{"compound": "triclinic Pb2LaMo3O12", "space_group": "P-1", "method": "r²SCAN+U", "theoretical band gap in the presence of spin-orbit coupling [eV]": 1.14}
{"compound": "tetragonal Ba2SiSb4", "space_group": "I-42d", "system": "temperature: 300, carriers: electrons, doping: 19", "method": "DFT (r2SCAN)", "theoretical band gap in the presence of spin-orbit coupling [eV]": 0.31}
{"compound": "SrGe5(P2Se6)3", "space_group": "Pc", "method": "hybrid DFT (HSE06)", "theoretical band gap in the presence of spin-orbit coupling [eV]": 2.24}
{"compound": "chalcopyrite BeSiN2", "space_group": "I-42d", "system": "temperature: 300, bands: hse06, carriers: holes, doping: 19", "method": "derived from HSE06 and from r²SCAN's bands fitted to HSE06's (with spin-orbit coupling)", "theoretical band gap in the presence of spin-orbit coupling [eV]": 4.86}
{"compound": "α-MgH2", "space_group": "P42/mnm", "system": "temperature: 300, bands: hse06, carriers: electrons, doping: 19", "method": "derived from HSE06 and from r²SCAN's bands fitted to HSE06's (with spin-orbit coupling)", "theoretical band gap in the presence of spin-orbit coupling [eV]": 4.85}
{"compound": "trigonal La14Ti12O45", "space_group": "P312", "method": "r²SCANh", "theoretical band gap in the presence of spin-orbit coupling [eV]": 4.06, "density [g cm⁻³]": 6.17, "energy relative to the most stable decomposition products [meV atom⁻¹]": 37}
{"compound": "orthorhombic BaCu30O16", "space_group": "C222", "method": "r²SCAN+U", "theoretical band gap in the presence of spin-orbit coupling [eV]": 1.01}
{"compound": "TlCu3S2", "space_group": "P-3m1", "system": "temperature: 900, carriers: holes, doping: 19", "method": "r²SCAN's bands with HSE06's correction to the gap (with spin-orbit coupling)", "theoretical band gap in the presence of spin-orbit coupling [eV]": 1.67}
{"compound": "tetragonal HgZnSnTe4", "space_group": "I-4", "system": "temperature: 600, carriers: electrons, doping: 19", "method": "r²SCAN's bands with HSE06's correction to the gap (with spin-orbit coupling)", "theoretical band gap in the presence of spin-orbit coupling [eV]": 0.94}
{"compound": "TiRhBi", "space_group": "F-43m", "system": "temperature: 600, carriers: electrons, doping: 19", "method": "r²SCAN's bands with HSE06's correction to the gap (with spin-orbit coupling)", "theoretical band gap in the presence of spin-orbit coupling [eV]": 1.23}
{"compound": "triclinic ordered Zr0.875Ti0.125NbO3N", "space_group": "P1", "method": "hybrid DFT (HSE06)", "theoretical band gap in the presence of spin-orbit coupling [eV]": 3.00, "density [g cm⁻³]": 6.24, "energy relative to the most stable decomposition products [meV atom⁻¹]": 48}
{"compound": "orthorhombic ordered Ba0.5Sr0.5ZrSe0.5S2.5", "space_group": "Pmc21", "method": "r²SCANh", "theoretical band gap in the presence of spin-orbit coupling [eV]": 1.82, "energy relative to the most stable decomposition products [meV atom⁻¹]": 26}